{"formula": "Pd8SbP2", "sg": "C2/m", "case": "-1.5% biaxial strain in the (100) plane", "xc": "r²SCAN", "theoretical band gap [eV]": 0.00}